According to HSE06+D3, AuBSe2 (space group I-42d) has a formation energy of 0.02 eV atom⁻¹.